HSE06 predicts that ordered Zn0.375Hg0.625Se0.5Te0.5 (space group P1) (remark: doubtful: it includes the strain energy of another functional's geometry) has an enthalpy of mixing ΔH_mix from the I-42m end members Hg2SeTe and Zn2SeTe of 13.95 meV per atom.

HSE06 predicts that ordered Zn0.75Hg0.25Se0.5Te0.5 (space group Cm) (remark: doubtful: it includes the strain energy of another functional's geometry) has an enthalpy of mixing ΔH_mix from the I-42m end members Hg2SeTe and Zn2SeTe of 8.209 meV per atom.